compound, space group, system, theory, remark, result
Al2In6P7Sb, "R3m, #160", "neutral In vacancy (V_In) (site 6 of 6), supercell of 48 atoms", r2SCAN+D3(BJ)-ATM, "doubtful: the moment doesn't fit the electron count, so bands are partly filled on this k-mesh", cell spin magnetic moment 1.75 μ_B; largest atomic spin magnetic moment 0.476 μ_B
CsPO2H2, Pnma, -, r2SCAN, -, formation energy -1.44 eV per atom
tetragonal Fe2B, I4/mcm, "Cd substituting for Fe, 1 in 16", r2SCAN, -, D(E) averaged from about 0.4 eV below to about 0.4 eV above EF 0.438 states/eV per atom; spin polarisation near the Fermi level -43.81 %; cell spin magnetic moment 34.4 μ_B; largest atomic spin magnetic moment 2.616 μ_B
HfVSnS6, Cm, -, HSEsol, -, largest atomic spin magnetic moment 1.093 μ_B
MoW3GeSi7, "Imm2, #44", "Nb-on-W substitution (Nb_W) (next to 1 Ge and 9 Si), 1/9 substitution", HSE12s, -, D(E) averaged from about 0.4 eV below to about 0.4 eV above EF 0.142 states/eV per atom
GaPtBa(100) slab, "P4/nmm, #129", 4.6-Å-thick slab, PBEsol, -, surface energy 0.63 J/m2
TiCoP, Pnma, "(010) surface, 5.3 Å film", MS1, doubtful: it includes the strain energy of another functional's geometry, surface energy 2.75 J/m2
RhNbAs2, "Pnma, #62", -, r2SCAN, -, average volume per atom 16.3 Å³ per atom
Pt3SrSi2(10-10) slab, "P63/mmc, #194", 7.2-Å-thick slab, PBEsol, -, surface energy 1.60 J/m2
Co2Ir3Ru2(100) slab, "C2/m, #12", 8.7-Å-thick slab, r2SCAN, -, D(E) averaged from about 0.2 eV below to about 0.2 eV above EF 1.119 states/eV per atom; spin polarisation near the Fermi level -17.62 %; largest atomic spin magnetic moment 2.052 μ_B
Pt3NiTa4Si4, "P-43m, #215", -, SCAN, -, D(E) averaged from about 0.4 eV below to about 0.4 eV above EF 0.799 states/eV per atom
Ag2N2C2SO, "Pm, #6", -, r2SCAN+D3(BJ), -, hole conductivity effective mass (directional harmonic mean) 0.811 m_0; GH 5.04 GPa; Young's modulus E in the Hill approximation 13.93 GPa; Poisson's ratio (Voigt–Reuss–Hill average) 0.383
Al2Ga6As7Sb, "Pmm2, #25", "N-on-As substitution (N_As) (site 3 of 4), 1/14 substitution", PBEsol, -, substitutional energy 0.63 eV
AgAl, Fd-3m, "Zn substituting for Al, 1 in 16", HSE06, -, D(E) averaged from about 0.4 eV below to about 0.4 eV above EF 0.313 states/eV per atom
SnHf2S5Te, "P3m1, #156", -, r2SCAN+D3(BJ), -, unit-cell edge length a 3.688 Å; lattice parameter c 18.22 Å
Sb5Se8(001) slab, "F-43m, #216", 11.7-Å-thick slab, HSE06, -, vacuum work function 4.79 eV
CuAsO4, I-4, -, r2SCAN, -, computed largest eigenvalue gap in the neighborhood of the Fermi level 2.887 eV; computed energy of the lowest unoccupied state relative to the highest occupied state 1.007 eV
ZnSr4Ba(101) slab, "P4/mmm, #123", 11.6-Å-thick slab, r2SCAN+SOC, -, D(E) averaged from about 0.2 eV below to about 0.2 eV above EF 1.324 states/eV per atom
α-Cu2BaS2(001) slab, -, 5.1-Å-thick slab, HSE06, -, ionisation energy 4.52 eV
Cu2HgSnTe4, I-42m, "Tl substituting for Hg, 1 in 5", r2SCAN, "doubtful: the k-mesh, or the interpolation on it, may be too coarse", mean dopant-site bond length (CN = 4) 2.957 Å
Te4O9, "R-3, #148", "Zn-on-Te substitution (Zn_Te) (6-fold site), 1/8 substitution", r2SCAN+D3(BJ), -, unit-cell edge length a 9.359 Å; lattice parameter c 13.93 Å; mean dopant-site bond length (CN = 6) 2.007 Å; relative change in volume per atom -2.915 %
NiCu2O3, "Pmmn, #59", -, PBEsol+SOC, not the ground state, D(E) averaged from about 0.4 eV below to about 0.4 eV above EF 0.492 states/eV per atom; largest atomic spin magnetic moment 1.355 μ_B; highest atom-resolved orbital moment mL in absolute value 0.112 μ_B
BiZnSrSb(100) slab, "I4/mmm, #139", 6.7-Å-thick slab, r2SCAN, doubtful: the cell's symmetry or starting geometry may have kept it from a lower structure, surface energy 0.63 J/m2
AlIn2PSb2, "Cm, #8", "Ga-on-Al substitution (Ga_Al) (next to 2 P and 2 Sb), 1/6 substitution", r2SCAN, -, substitutional energy 0.32 eV